First-principles data

[r²SCAN on r²SCAN+rVV10 geometries] structurally distorted (100)-oriented cubic TaN with a bare surface, reacted SiH3(NiPr2) (split into C6H16NSi (on N and Ta) and H (on Ta)), coverage 0.65 per nm² (remark: the thin slab distorts; the surface is metastable, as it has a lower form; other products may be lower): electron work function (EWF) with adsorbate = 3.10 eV
[r²SCAN on r²SCAN+rVV10 geometries] bare RuAl(110), reacted SiI4 (split into ISi (on Ru) and 3 × I (on Ru)), coverage 1.00 per nm² (remark: other products may be lower): electron work function (EWF) with adsorbate = 4.62 eV